According to DD-r²SCAN, a scandium substitutional on zirconium in monoclinic zirconium(IV) oxide [P21/c, monoclinic] (μ_tot(q = +1) = 2 μB, μ_tot(q = 0) = 1 μB, q = 0 in a metastable atomic configuration) (remark: the same atoms are lower as another defect; such values missed their lab check) has an effective phonon energy (charge +1, along the +1/0 configuration coordinate) of 33 meV, a relaxation energy (charge 0, from the geometry of charge +1) of 1.27 eV, a Huang Rhys factor (charge 0, from the geometry of charge +1) of 31 and an effective phonon energy (charge 0, along the +1/0 configuration coordinate) of 36 meV. At the r2SCAN meta-GGA level, a pair made of a magnesium substitutional on silicon and a titanium substitutional on silicon in β-trisilicon tetranitride (spin-polarized, total moment 1 μB at charge state -1 and 0 μB at charge state -2) (remark: such values missed their lab check) shows an effective phonon energy (charge -1, along the -1/-2 configuration coordinate) of 58 meV, a relaxation energy (charge -2, from the geometry of charge -1) of 0.76 eV, a Huang Rhys factor (charge -2, from the geometry of charge -1) of 9.1, an effective phonon energy (charge -2, along the -1/-2 configuration coordinate) of 74 meV and an emission width at 0 K (electron capture at charge -1) of 0.64 eV. At the r2SCAN meta-GGA level, nitrogen at an interstitial site in bixbyite diindium trioxide [Ia-3, cubic] (spin-polarized, total moment 1 μB at charge state +2 and 2 μB at charge state +1) (remark: one vibration describes it poorly; such values missed their lab check) shows an effective phonon energy (charge +2, along the +2/+1 configuration coordinate) of 66 meV and an effective phonon energy (charge +1, along the +2/+1 configuration coordinate) of 56 meV. According to r2SCAN meta-GGA, Sb on Si's site next to Te on Si's site in diamond cubic Si [Fd-3m] (net spin 1 μB at charge +2 and 0 μB at charge +1) (remark: it has rearranged away from the named sites; the pair isn't bound at some charges; one vibration describes it poorly; such values missed their lab check) has an effective phonon energy (charge +2, along the +2/+1 configuration coordinate) of 8 meV, a Huang Rhys factor (charge +1, from the geometry of charge +2) of 20 and an effective phonon energy (charge +1, along the +2/+1 configuration coordinate) of 10 meV.